We ran PET-OMat-S (machine-learned potential) on calcium manganese lead germanide (Ca2Mn4PbGe3) [Amm2] (on the lattice of Ba2Mn4PbGe3) (remark: doubtful: it relaxed to a cell whose proportions differ from the given one's by over 8%; without LO-TO splitting) and found that its maximum zone-center phonon frequency (no LO-TO splitting) is 213 cm⁻¹. When Cd2Sn2S3Se [Cm] is calculated with SevenNet-l3i5 (machine-learned potential) (remark: without LO-TO splitting), the maximum zone-center phonon frequency (no LO-TO splitting) is 240 cm⁻¹.